First-principles data

RPBE gives a single iridium adatom at an A-type step, with its square microfacet, on Pt(111) (remark: functionals disagree on its spin) an energy at the step's foot relative to the terrace of -1.186 eV. DFT (PBEsol) gives a single Pt adatom at a close-packed step of V(110) an energy at the step's foot relative to the terrace of -0.591 eV. DFT (PBEsol) predicts that a single iron adatom at an A-type step, with its square microfacet, on Re(0001) has an energy at the step's foot relative to the terrace of -0.949 eV. RPBE gives a single Ni adatom at a triangular-microfacet step edge (B step) on the (0001) face of Os an energy at the step's foot relative to the terrace of -0.390 eV. DFT (PBEsol) predicts that a single silver adatom at an A-type step, with its square microfacet, on Hf(0001) has an energy at the step's foot relative to the terrace of -0.386 eV. r2SCAN+rVV10 predicts that a single hafnium adatom at an A-type step, with its square microfacet, on Rh(111) (remark: the slab's magnetism may be an artefact) has an energy at the step's foot relative to the terrace of -1.181 eV. RPBE gives a single Al adatom at an A step (with a square microfacet), with In in every second site of its edge, of Al(111) (remark: the adatom is metastable, as it's lower once it enters or rearranges the surface; the added element's arrangement is assumed) an energy at the step's foot relative to the terrace of -0.445 eV. RPBE predicts that a single bismuth adatom at an A-type step, with its square microfacet, on Ir(111) has an energy at the step's foot relative to the terrace of -0.860 eV. RPBE predicts that a single titanium adatom at an A-type step, with its square microfacet, on Ag(111) (remark: the adatom is metastable, as it's lower once it enters or rearranges the surface) has an energy at the step's foot relative to the terrace of -0.638 eV. DFT (PBEsol) predicts that a single Sb adatom at a triangular-microfacet step edge (B step) on the (0001) face of Ru has an energy at the step's foot relative to the terrace of -0.679 eV. RPBE predicts that a single copper adatom at an A-type step, with its square microfacet, on Zr(0001) (remark: the program warned about an electronic state; the slab's magnetism may be an artefact) has an energy at the step's foot relative to the terrace of -0.398 eV. RPBE predicts that an isolated Sn adatom at a close-packed step edge of Ni(100) has an energy at the step's foot relative to the terrace of -0.309 eV. DFT (PBEsol) gives an isolated W adatom at a close-packed step edge of Nb(110) (remark: the adatom is metastable, as it's lower once it enters or rearranges the surface) an energy at the step's foot relative to the terrace of -1.353 eV. DFT (PBEsol) predicts that an isolated Fe adatom at a close-packed step edge of Cu(100) has an energy at the step's foot relative to the terrace of -0.531 eV. DFT (PBEsol) gives a single Sb adatom at a triangular-microfacet step edge (B step) on the (111) face of Au an energy at the step's foot relative to the terrace of -0.546 eV. DFT (PBEsol) gives a single Al adatom at a triangular-microfacet step edge (B step) on the (111) face of Pd (remark: the adatom is metastable, as it's lower once it enters or rearranges the surface; the program warned about an electronic state) an energy at the step's foot relative to the terrace of -1.007 eV. r2SCAN+rVV10 gives a single tin adatom at an A-type step, with its square microfacet, on Zn(0001) an energy at the step's foot relative to the terrace of -0.976 eV.